HSE06-D3(BJ)//r2SCAN+rVV10 run on amorphous HfO2 surface with an OH density of 6.7 nm⁻², reaction [C3H3N2]H* + HfCl4 → [C3H3N2]HfCl3* + HCl at a full inhibitor layer of imidazole (bound by imidazole + OH* → C3H3N2* + H2O; 3.3 per nm²), 1.19 nm² surface unit cell (remark: not checked against measurements; one patch of a glass that a learned potential made) finished: reaction energy (from the separated reactants to the separated products) = -0.73 eV